Q: What does DD-RSH-CAM give for Zn incorporated on the C sublattice in 4H-SiC (2b site (1/3, 2/3, 0.44)) (remark: further charges may be stable)?
A: The ε(0/+1) − E_v is 1.88 eV, the E_c − ε(0/+1) is 1.48 eV, the ε(-1/0) − E_v is 2.50 eV, the E_c − ε(-1/0) is 0.86 eV, the ε(-2/-1) − E_v is 2.97 eV and the E_c − ε(-2/-1) is 0.39 eV.

Q: What does HSE06 give for N on Si's site in Ba5Si2N6 (P212121) (site 4a at 0.19 0.38 0.15)?
A: The ε(-1/+1) − E_v is 1.30 eV, the E_c − ε(-1/+1) is 1.17 eV, the ε(-3/-1) − E_v is 2.31 eV and the E_c − ε(-3/-1) is 0.16 eV.

Task: estimate the r2SCAN result for the (1 0 3) face of TbRh2Si2 (I4/mmm) (top layer Rh, then Si).
Answer: direction-averaged surface stress (tensile positive) 0.1 N/m

Q: What does r2SCAN give for a random substitutional alloy of GaxAs1−xP (x = 0.933) (F-43m)?
A: The atomic volume is 20.4 Å3/atom.

Q: What does r2SCAN give for the (10-11) face of Ba3V2O3S4 (P63) (top layer BaS, then S and, on the other side, top layer S, then BaS)?
A: The γ_avg is 0.68 J/m2 and the directionally averaged mean tensile surface stress f is 0.0 N/m.

Q: What does r2SCAN give for the (1 0 1) face of Ir2Si (Pnma) (top layer Ir, then Si)?
A: The γ_surf is 2.51 J/m2.

Q: What does r2SCAN with HSE06 band edges give for S vacancy in Er2HfS5 (Pnma) (site 8d at 0.1 0.04 0.66, in the growth that favours it most) (remark: further charges may be stable)?
A: The formation energy ΔE_f with the Fermi level at the center of the bandgap is 0.23 eV.

Task: estimate the r2SCAN result for the (1 0 -1) face of Ruddlesden–Popper La4Co3O10 (P21/c) (top layer O (out of LaO2), then La0.5O0.5 (out of LaO2), La0.5O1.5 (out of LaO2), Co, LaO (out of LaO2), O, Co, O, LaO2, Co, LaO2, LaO2, Co, LaO2 and O).
Answer: work function φ 3.94 eV

Task: estimate the r2SCAN+U result for cubic BaFeO3.
Answer: ΔH_f -2.16 eV/atom

Task: estimate the r2SCAN+U+rVV10 result for the (2 0 -1) face of Rb2WBr6 (C2/m) (top layer RbBr3, then W).
Answer: direction-averaged surface stress (tensile positive) 0.1 N/m

Q: What does r2SCAN give for the (0 1 1) face of Ba3B2N4 (P212121) (top layer Ba, then N)?
A: The energy of the lowest unoccupied surface state below the CBM is 1.23 eV and the direction-averaged surface stress (tensile positive) is -0.4 N/m.

Q: What does r2SCAN+rVV10 with HSE06 band edges give for Ba vacancy in BaSe3 (P-421m) (in the growth that favours it most) (remark: further charges may be stable)?
A: The formation energy ΔE_f with the Fermi level at the center of the bandgap is 1.00 eV.